Simulation summary

r2SCAN+rVV10 gives BiCuCa (space group P6₃/mmc) a ΔHf of -0.6 eV/atom. r2SCAN+U predicts that BaCu2RhF8 (space group C2/m) has a ΔHf of -2.3 eV/atom. DFT-r2SCAN gives Al₃PdY₃ (space group C2/m) a ΔHf of -0.6 eV/atom. DFT-r2SCAN predicts that Nb₂LaSrO₈ (space group I4̄) has a ΔHf of -3.1 eV/atom. r2SCAN+U gives W₄O₁₄P (space group P2₁2₁2₁) a ΔHf of -2.3 eV/atom. DFT-r2SCAN gives NbCo2P (space group Pnma) a ΔHf of -0.6 eV/atom. r2SCAN+rVV10 predicts that AgTlLiCl₃ (space group P2₁/m) has a ΔHf of -1.3 eV/atom. DFT-r2SCAN gives BaSn(AsO4)2 (space group P-3) a ΔHf of -1.9 eV/atom. r2SCAN+rVV10 gives PbTlCsBr₆ (space group P312) a ΔHf of -1.0 eV/atom. r2SCAN+rVV10 gives Cd₂SrBr₆ (space group C2/m) a ΔHf of -1.4 eV/atom. DFT-r2SCAN gives La3Ni4Ge2Si2 (space group Immm) a ΔHf of -0.8 eV/atom. DFT-r2SCAN gives PtNi₂W (space group I4̄m2) a ΔHf of -0.2 eV/atom. DFT-r2SCAN gives CoMnP₆ (space group C2/m) a ΔHf of -0.4 eV/atom. DFT-r2SCAN predicts that Au₃Pd₂Mg (space group P1̄) has a ΔHf of -0.3 eV/atom. DFT-r2SCAN gives Sn₅As₄Se (space group C2/m) a ΔHf of -0.1 eV/atom. r2SCAN+U gives TiK₂F₅ (space group Pnma) a ΔHf of -3.4 eV/atom. r2SCAN+rVV10 predicts that LiSn3I8 (space group R-3m) has a ΔHf of -0.6 eV/atom. DFT-r2SCAN gives NbCoS₂ (space group P2₁/c) a ΔHf of -0.9 eV/atom. DFT-r2SCAN gives TiIrP (space group P21/m) a ΔHf of -1.1 eV/atom. DFT-r2SCAN predicts that AlZnPd₂Sc₄ (space group R3̄m) has a ΔHf of -0.7 eV/atom. DFT-r2SCAN gives Fe₆TiSi₆ (space group P6/mmm) a ΔHf of -0.3 eV/atom. DFT-r2SCAN predicts that PtFe₄Mo (space group F4̄3m) has a ΔHf of 0.0 eV/atom. DFT-r2SCAN gives SnPd₆Ca₂ (space group P3̄m1) a ΔHf of -0.6 eV/atom. DFT-r2SCAN gives Al₆PdSr₂ (space group P3̄m1) a ΔHf of -0.3 eV/atom.